First-principles data

* the reaction CH3CH(CH3)OH* → CH3CH(CH2)OH* + H* on Ru(0001) precovered with 2.9 PF3 per nm², 1.02 nm² cell: RPBE//rev-vdW-DF2 (remark: any barrier to entering the layer is left out) saddle-point energy with respect to the gaseous reactant 0.94 eV